First-principles data

We ran DFT (r2SCAN) on Ta₂NbN₃S₃ in Pmmn and found that its E_form is -1.13 eV atom⁻¹.